With DFT-r2SCAN, we obtain for a neutral N vacancy (site 5 of 7) in Hf5ZrTiN7 in Cm (42-atom cell) a near-Fermi-level density of states (DOS, window half-width ≈ 0.4 eV) of 0.329 states/eV per atom.

Calculations on C incorporated on the N sublattice (next to 4 Hf and 2 Zr) in HfZrN₂ in Pmma (1 in 16) with DFT-r2SCAN yield a near-Fermi-level density of states (DOS, window half-width ≈ 0.4 eV) of 0.234 states/eV per atom.

Calculations on Zr substituting for Ti (site 3 of 3) in HfTi3C2N2 in Pm (1 in 12) with DFT-PBE yield a near-Fermi-level density of states (DOS, window half-width ≈ 0.4 eV) of 0.311 states/eV per atom.

Calculations on In incorporated on the Ti sublattice in 1T-TiSe₂ (1 in 9) with PBE+D3(BJ) yield a near-Fermi-level density of states (DOS, window half-width ≈ 0.4 eV) of 0.350 states/eV per atom.

With PBE+rVV10L, we obtain for Sb substituting for Ge (site 4 of 6) in SnSiGe2 in Pm (16.7% Sb) a near-Fermi-level density of states (DOS, window half-width ≈ 0.4 eV) of 0.256 states/eV per atom.

With DFT-r2SCAN, we obtain for Cd incorporated on the Al sublattice in Hf₅Al₂C₃ in C2/m (1 in 6) a near-Fermi-level density of states (DOS, window half-width ≈ 0.4 eV) of 0.302 states/eV per atom.

Calculations on Ga₄NAs₂Sb in Pmm2 with DFT-PBEsol yield a near-Fermi-level density of states (DOS, window half-width ≈ 0.4 eV) of 0.095 states/eV per atom.

Calculations on a two-dimensional crystal of HfSe₂ with DFT (LDA) yield a near-Fermi-level density of states (DOS, window half-width ≈ 0.4 eV) of 0.164 states/eV per atom.

Calculations on S incorporated on the Se sublattice in pyrite-type PdSe₂ (1 in 16) with DFT-PBE yield a near-Fermi-level density of states (DOS, window half-width ≈ 0.4 eV) of 0.575 states/eV per atom.

Calculations on P substituting for Ge in Si2CGe in P3m1 (1 in 9) with DFT-PBEsol yield a near-Fermi-level density of states (DOS, window half-width ≈ 0.4 eV) of 0.240 states/eV per atom.

Calculations on a neutral Ti vacancy in HfTiSi₄ in Amm2 (30-atom cell) with rev-vdW-DF2 yield a near-Fermi-level density of states (DOS, window half-width ≈ 0.4 eV) of 0.251 states/eV per atom.

Calculations on Ti₅NbN₆ in P3̄m1 with DFT-r2SCAN yield a near-Fermi-level density of states (DOS, window half-width ≈ 0.4 eV) of 0.421 states/eV per atom.

Calculations on Co3Si in P63/mmc with DFT-PBEsol yield a near-Fermi-level density of states (DOS, window half-width ≈ 0.4 eV) of 1.318 states/eV per atom.

With LAK, we obtain for TiMo3C2N2 in P-3m1 a near-Fermi-level density of states (DOS, window half-width ≈ 0.4 eV) of 0.355 states/eV per atom.

With rSCAN, we obtain for C incorporated on the N sublattice in Hf₃AlN in Cmcm (1 in 6) a near-Fermi-level density of states (DOS, window half-width ≈ 0.4 eV) of 0.460 states/eV per atom.

Calculations on Cd incorporated on the Al sublattice in Ta₃AlC₂ in P6₃/mmc (16.7% Cd) with DFT-r2SCAN (remark: doubtful) yield a near-Fermi-level density of states (DOS, window half-width ≈ 0.4 eV) of 0.217 states/eV per atom.

With DFT-PBEsol, we obtain for neutral antisite Co on the Ni sublattice in TiCoNiSi₆ in P3m1 (36-atom cell) a near-Fermi-level density of states (DOS, window half-width ≈ 0.4 eV) of 0.296 states/eV per atom.

Calculations on neutral antisite W on the Ti sublattice in TiTaWN₃ in P3m1 (24-atom cell) with DFT (LDA) yield a near-Fermi-level density of states (DOS, window half-width ≈ 0.4 eV) of 0.212 states/eV per atom.

With DFT-PBE, we obtain for the neutral C self-interstitial in Hf₂CN in C2/m (32-atom cell) a near-Fermi-level density of states (DOS, window half-width ≈ 0.4 eV) of 0.204 states/eV per atom.

With DFT-PBE, we obtain for Zn incorporated on the Si sublattice in Pt₂GeSi in Pmc2₁ (1 in 8) a near-Fermi-level density of states (DOS, window half-width ≈ 0.4 eV) of 0.257 states/eV per atom.

With DFT-PBE, we obtain for a neutral vanadium vacancy in Ta₂VB₆ in R3̄m (36-atom cell) a near-Fermi-level density of states (DOS, window half-width ≈ 0.4 eV) of 0.336 states/eV per atom.

Calculations on As substituting for Sn in alpha-Sn in Fd-3m (1 in 32) with DFT-PBE yield a near-Fermi-level density of states (DOS, window half-width ≈ 0.4 eV) of 0.142 states/eV per atom.

With DFT-r2SCAN, we obtain for W incorporated on the Zr sublattice (site 1 of 2) in HfZr₂TiSi₄ in Pm (1 in 8) a near-Fermi-level density of states (DOS, window half-width ≈ 0.4 eV) of 0.339 states/eV per atom.

Calculations on B incorporated on the N sublattice in CaN₂ in I4/mmm (1 in 16) with MS2 yield a near-Fermi-level density of states (DOS, window half-width ≈ 0.4 eV) of 0.443 states/eV per atom.